compound, symmetry, system, method, result, measured
O5 Sc2 Zr1, "Cmcm, No. 63", -, r2SCAN meta-GGA, ε(0) 13.6, -
Li4Y3Ni4Sb4, P-43m, -, r2SCAN meta-GGA, ρ 6.37 g/cm³; energy relative to competing phases 130 meV atom⁻¹; crystal binding energy relative to isolated atoms 3.86 eV per atom; DOS at EF 0.29 per eV per atom, -
Al1 Ni2 Si1, "P6_3/mmc, No. 194", -, r2SCAN meta-GGA, "intraband plasma energy at the r2SCAN level 5.86 eV; ρ(300 K) for 8 nm × 8 nm wire from r2SCAN 15.5 μΩ-cm; ρph(77 K) from Ziman's formula with r2SCAN 0.55 μΩ-cm; phonon-limited (1/ρ)(dρ/dT) at T = 300 K from r2SCAN 0.40 % per K; τ_Drude (300 K, r2SCAN) 24.6 fs; ρ_max/ρ_min over crystal directions in r2SCAN 1.87", -
Pd1 Pt1 Se4, "C2/m, No. 12", -, r2SCAN+rVV10, volume per atom 20.3 Å³ per atom, -
NiAs-type PtSb, "P6_3/mmc, No. 194", -, isotropic Eliashberg theory in PBEsol, isotropic Migdal–Eliashberg critical temperature 1.3 K, superconducting temperature 2.1 K (B8_1)
Bi1 Br4 Cs1, "P4/nbm, No. 125", -, r2SCAN+rVV10, volume per atom 34.4 Å³ per atom, -
Hf2 Na1 S4, "P2/m, No. 10", -, r2SCAN meta-GGA, imaginary part of the interband dielectric function averaged over 800–2500 nm 0.3; mean absorption cross section per unit volume of a small sphere in water at wavelengths from 700 to 1350 nm 17.0 μm² per μm³; mean absorption cross section per unit volume of a small sphere in water at wavelengths from 400 to 700 nm 2.8 μm² per μm³, -
CsHgBrCl2, P3221, -, "r2SCAN+rVV10, averaged at 300 K", avg. mh* 1.38 m₀, -
Li3ZnGa2, I41/amd, -, r2SCAN meta-GGA, volume per atom 14.3 Å³ per atom, -
C7 P1 Sr2, "P-1, No. 2", -, r2SCAN meta-GGA, E_form -0.39 eV per atom, -
NaCl-type yttrium arsenide, -, -, DFT (PBEsol), intrinsic (phonon-limited) resistivity along the easy transport direction at 300 K 20.77 μΩ-cm; maximum-to-minimum directional resistivity ratio 1.00; phonon contribution to the electrical resistivity at 77 K (Ziman formula) 2.60 μΩ-cm; temperature coefficient of the phonon-limited resistivity at 300 K 0.37 % per K; electron momentum relaxation time at 300 K (Drude model) 36.2 fs; DFT-PBEsol intraband plasma frequency 2.55 eV, -
PbSnS2, P21/m, -, r2SCAN+rVV10, min ω_opt(Γ) 29 cm^-1; highest zone-centre vibrational frequency including the LO shift 279 cm^-1, -
Hf2CH2, "P-3m1, No. 164", -, r2SCAN meta-GGA, E_form -0.89 eV per atom, -
anti-K2NiF4-type Ca4Sb2O, -, -, HSE06 hybrid DFT, calculated direct gap Eg^dir 1.84 eV, -
LiInI, P-1, "wavelength: 570, thickness: 10", "r2SCAN+rVV10, from the optical spectrum", intraband plasma frequency 4.80 eV, -
Cu2 Ga4 Te7, "C2, No. 5", -, r2SCAN+rVV10, magnetic moment 0.00 μ_B/atom, -